Within PBE0@PBE, a two-dimensional (2D) nanosheet of Sb2Se2Te [R3m, #160] (1 monolayer) (remark: doubtful) is found to have an ionisation energy of 5.89 eV.
The (100) surface of YSc2InN4 [I-4m2] (9.3 Å film) was studied in DFT-PBEsol, where its ionisation energy equals 3.76 eV.
Within rVV10, the neutral V_Ge defect in a sheet of GeSb2Se2Te2 (supercell size: 28 atoms) (remark: doubtful) is found to have an ionisation energy of 5.82 eV.
Within DFT (LDA), the (100) surface of SnSi [Pmma] (6.4 Å film, hydrogen-capped) is found to have an ionisation energy of 4.13 eV.
Within PBE+D3(BJ), a two-dimensional (2D) nanosheet of Hf2N2ClBr [R3m, #160] (2-layer) (remark: doubtful) is found to have an ionisation energy of 6.01 eV.
The (11-20) surface of YInAl2N4 [R3m] (4.7 Å film) was studied in DFT-PBE, where its ionisation energy equals 4.13 eV.
Within DFT-PBEsol, a two-dimensional (2D) nanosheet of Bi2Sb2SeSTe4 is found to have an ionisation energy of 5.13 eV.
The (001) surface of InI [Cmcm] (9.3 Å film) was studied in DFT-r2SCAN, where its ionisation energy equals 5.44 eV.
Within DFT-HSE06, Pb3Sn2SeTe4(100) surface [I4mm, #107] (film 8.9 angstroms in thickness) is found to have an ionisation energy of 4.74 eV.
Within DFT (LDA), a two-dimensional (2D) nanosheet of Janus PtSSe (2-layer) (remark: doubtful) is found to have an ionisation energy of 4.91 eV.
Within HSEsol, a two-dimensional (2D) nanosheet of In2SeS (remark: doubtful) is found to have an ionisation energy of 6.82 eV.
CdSn2O3(100) surface [C2/m, #12] (film 13.7 angstroms in thickness) was studied in DFT-PBE, where its ionisation energy equals 4.21 eV.
Within DFT-PBE, a two-dimensional (2D) nanosheet of WMo3O12 [Cm, #8] (2-layer) (remark: doubtful) is found to have an ionisation energy of 8.61 eV.
Within DFT (LDA), a sheet of alpha-SnO [P4/nmm] (2 layers) is found to have an ionisation energy of 4.65 eV. Experiment gives SnO (P4/nmm) an ionisation energy of 4.65 eV (film, p-type, measured in air, photoelectron spectroscopy in air).
Within RPBE, the (11-20) surface of CuPt-ordered Ga2AsSb [R3m] (8.3 Å film) is found to have an ionisation energy of 4.63 eV.
Cd2ZnS2Se(010) surface [Imm2, #44] (film 18.2 angstroms in thickness) was studied in PBEsol+D3(BJ), where its ionisation energy equals 5.78 eV.